Calculations on Cs₂I₆Po (I4/m) with PET-MAD-S 1.6 (machine-learned potential) (remark: doubtful; without LO-TO splitting) yield a top zone-centre optical mode of 145 cm⁻¹. With MACE-MPA-0 (machine-learned potential), we obtain for ClF₃H₂Na₂ (Pm) (remark: without LO-TO splitting) a top zone-centre optical mode of 1744 cm⁻¹. With DFT-PBEsol, we obtain for InOs₂Ta (Fm-3m) (remark: without LO-TO splitting) a top zone-centre optical mode of 198 cm⁻¹. Calculations on TiTaCo2Si2 (Amm2) (-3.6% biaxial strain in the (010) plane) with DFT-PBEsol (remark: without LO-TO splitting) yield a top zone-centre optical mode of 422 cm⁻¹.